Calculated properties

Calculations on La3Sc3P2As3Sb (Cm) with DFT (PBEsol) yield a formation energy of -1.32 eV per atom.

With DFT (PBEsol), we obtain for Pb2MgSnTe4 (R3m) a formation energy of -0.45 eV per atom.

With HSE06 hybrid DFT, we obtain for Li2GeS3 (#44) (remark: doubtful: it includes the strain energy of another functional's geometry) a formation energy of -0.97 eV per atom.

With BEEF-vdW, we obtain for TiTaNbHfC4 (#2) a DOS within ~0.4 eV of EF of 0.298 states/eV per atom.